Simulation summary

formula & symmetry & theory & remark & result \\
\hline
NiRh$_{2}$Mg$_{3}$ & Cmmm & DFT-r2SCAN & - & formation energy -0.37 eV/atom \\
NbWS$_{2}$Se$_{2}$ & R3m & rev-vdW-DF2 & - & theoretical E$_{gap}$ 0.00 eV \\
AlGaInP$_{3}$ & P3m1 & MACE-MPA-0 (machine-learned potential) & - & minimum optical phonon frequency ω$_{min}$ at the Γ point (imaginary modes negative) 61.01 1/cm \\
CdPbPAs & I212121 & DFT-PBEsol & without LO-TO splitting & highest phonon wavenumber at q = 0 (without LO–TO splitting) 286 1/cm \\